According to r2SCAN, ScZrTaO6 in P42nm has a quadrupole coupling size (Zr) of 27.3 MHz, a highest NQR line (Zr) of 7.84 MHz, a field gradient Vzz (Ta) of -15.9 ×10²¹ V/m², a field gradient's asymmetry (Ta) of 0.61, a quadrupole coupling size (Ta) of 1220 MHz and a highest NQR line (Ta) of 251 MHz.
According to r2SCAN+rVV10, Rb₂TcI₄Br₂ in I4/mmm, #139 has a quadrupole coupling size (Tc) of 8.22 MHz, a highest NQR line (Tc) of 1.37 MHz, a field gradient Vzz (I) of 47.9 ×10²¹ V/m², a field gradient's asymmetry (I) of 0.07, a quadrupole coupling size (I) of 796 MHz and a highest NQR line (I) of 239 MHz.